| Compound | Space group | Case | Theory | Remark | Result |
|---|---|---|---|---|---|
| Ag2Au2SnPbO4 | C2 | +1% biaxial strain in the (001) plane, other dimensions held | LDA | - | calculated minimum vertical band gap 0.976 eV |
| ScIrGa | P-6m2 | - | r²SCAN | - | basal-plane ρλ 9.363 10⁻¹⁶ Ω m²; ρλ figure of merit for c-axis transport 38.52 10⁻¹⁶ Ω m² |
| In3AlP3As | Cm | - | PBEsol | doubtful | static k value 14 |
| Al5AsSb4 | I-4 | at 0.5 GPa | HSE06 | - | calculated minimum vertical band gap 2.228 eV |
| AgCu2AsTe4 | I-42m | - | HSE06 | - | formation energy from the elements -0.1 eV/atom |
| Nb8TaW3 | C2/m | - | PBEsol | - | ρ 12.03 g/cm^3; mean nearest-neighbour distance 2.775 angstrom; unit-cell parameter a 9.129 angstrom; b-axis length 9.146 angstrom; cell length c 5.381 angstrom; β angle of the conventional unit cell 115.0 deg |
| La2CuNi2 | Immm | - | r²SCAN+rVV10 | - | average volume per atom 19 Å³/atom |
| MoPtNi2 | I-4m2 | - | PBEsol | - | elastic modulus C13 223.2 GPa; elastic modulus C33 400.4 GPa; elastic modulus C44 147.6 GPa; direction-averaged ω_p 4.131 eV; intraband plasma frequency ω_p (E ∥ ab) 4.700 eV; unscreened plasma frequency along c 2.652 eV |
| Sr2CoZnO2Se2 | P3m1 | -1.5% uniaxial strain along [11-20], other dimensions held | PBEsol+DMFT | not the ground state | largest paramagnetic-state d-shell local moment at long times 2.834 μB; largest instantaneous d-shell magnetic moment 2.868 μB |
| Ba2Bi3 | Immm | - | PBEsol | without LO-TO splitting | highest Γ-point phonon frequency 109 cm^-1 |
| MgMn3AuSn | R3m | - | r²SCAN | not the ground state; doubtful: a missing or small moment may come from starting with too little spin, or none | formation energy from the elements 0.5 eV/atom |
| RbSeO4 | P-1 | on the lattice of KSeO4 | HSE06 | without LO-TO splitting | highest Γ-point phonon frequency 1002 cm^-1 |
| NiPdIn4 | P4/mmm | - | LDA | - | density of states N(E) averaged over approximately E_F ± 0.2 eV 0.410 states/eV per atom |
| chalcopyrite MgSnSb2 | - | - | PBEsol | - | K_0 39 GPa |
| GaAlB2N4 | Amm2 | -2.25% biaxial strain in the (001) plane | optB86b-vdW | - | average volume per atom 8 Å³/atom |
| BaCaNb2B8 | Immm | - | optB88-vdW | doubtful: it includes the strain energy of another functional's geometry | enthalpy of mixing ΔH_mix from the P6/mmm end members CaNbB4 and BaNbB4 44.80 meV/atom |
| MgLaScIn | F-43m | - | PBEsol | - | formation energy from the elements -0.3 eV/atom |
| Sr2InO3F | P4/nmm | on the lattice of Ba2InO3F | r²SCAN | - | calculated minimum vertical band gap 3.091 eV |
| Ti2ZnN MAX phase | - | +2.4% uniaxial strain along [1-100], other dimensions held | r²SCAN | without LO-TO splitting | highest Γ-point phonon frequency 607 cm^-1 |
| SnZr3STe7 | P3m1 | - | rVV10 | - | formation energy from the elements -0.7 eV/atom |
| CuZnAlSe3 | Cm | - | LDA | - | formation energy from the elements -0.6 eV/atom |
| Cs2SiCl6 | Fm-3m | - | CAM-B3LYP | - | calculated band gap 7.9 eV |
| PbSi4C5 | R3m | - | r²SCAN | - | ρ 5.361 g/cm^3; mean nearest-neighbour distance 1.901 angstrom; unit-cell parameter a 3.201 angstrom; cell length c 39.74 angstrom; ⟨d_NN⟩ (Pb site, 4-fold coordination) 2.171 angstrom |
| FeRuGa6 | Pmn2_1 | - | PET-OMat-S+D3(BJ) (machine-learned potential) | - | formation energy from the elements -0.3 eV/atom |